Compound  Case  Functional  Remark  Result
first transition state in the aqueous cleavage of the Si-O bond of Si(SiH3)3-OH (a cluster model of silicon) by F⁻  3 further explicit waters, etchant at 1 mol/L, associative path; at this point: Si-F forms  B3LYP-D4/C-PCM  -  Si-O distance (bond to the leaving group) 1.701 Å; magnitude of the imaginary frequency 103 cm-1; Si-F distance (forming bond) 2.149 Å; angle between the forming bond and the bond to the leaving group 81 degrees
second intermediate in the aqueous cleavage of the Si-O bond of Si(OH)3-OAl(OH)3⁻ (a cluster model of a silicate of Al) by HF2⁻  3 further explicit waters, etchant at 1 mol/L, associative path; at this point: adduct  B3LYP-D4/C-PCM  continuum solvation is poor at so high a charge  Si-O distance (bond to the leaving group) 1.863 Å; Si-F distance (new bond) 1.718 Å; angle between the new bond and the bond to the leaving group 177 degrees
second transition state for Si–O bond cleavage in Si(OH)3-OSi(OH)3 (SiO2 cluster model) by H2SO4 in aqueous solution  3 further explicit waters, etchant at 1 mol/L, its parts already together, associative path; at this point: H transfer  B3LYP-D4/C-PCM  -  Si-O distance (bond to the leaving group) 1.826 Å; magnitude of the imaginary frequency 555 cm-1
first transition state in the aqueous cleavage of the Si-O bond of SiH(OH)2-OSiH3 (a cluster model of hydrogen silsesquioxane) by water  3 further explicit waters, in pure water, associative path; at this point: Si-O forms and 2 H transfers  B3LYP-D4/C-PCM  -  Si-O distance (bond to the leaving group) 1.757 Å; magnitude of the imaginary frequency 690 cm-1; Si-O distance (forming bond) 1.823 Å; angle between the forming bond and the bond to the leaving group 178 degrees
entrance-channel complex of the gas-phase CH3CH2OH + Si(OH)(OSiH3)3 → H2O + Si(OSiH3)3(OCH2CH3) reaction  singlet; second reactant: a molecular model of a lone silanol; surface modeled: silica  ωB97X-D3(BJ)  -  Si-O distance (bond that the reaction forms) 3.62 Å; Si-O Mayer bond order (bond that the reaction forms) 0.00
the first intermediate in the aqueous cleavage of the Si-O bond of Si(OH)3-OSi(OH)3 (a cluster model of SiO2) by HF2⁻  3 further explicit waters, etchant at 1 mol/L, associative path; at this point: adduct  B3LYP-D4/C-PCM  -  Si-O distance (bond to the leaving group) 1.719 Å; Si-F distance (new bond) 1.742 Å; angle between the new bond and the bond to the leaving group 178 degrees
the first intermediate in the aqueous cleavage of the Si-O bond of SiF3-OGe(OH)3 (a cluster model of SiGe's oxide) by OH⁻  3 further explicit waters, etchant at 1 mol/L, associative path; at this point: adduct  B3LYP-D4/C-PCM  -  Si-O distance (bond to the leaving group) 1.659 Å
first transition state in the aqueous cleavage of the Si-O bond of Si(CH3)-O at a corner of the cage Si4O6, whose other corners bear H (a cluster model of a low-k organosilicate) by H3PO4  3 further explicit waters, etchant at 1 mol/L, associative path; at this point: Si-O forms and H transfer  B3LYP-D4/C-PCM  -  Si-O distance (bond to the leaving group) 1.782 Å; magnitude of the imaginary frequency 519 cm-1; Si-O distance (forming bond) 1.943 Å; angle between the forming bond and the bond to the leaving group 178 degrees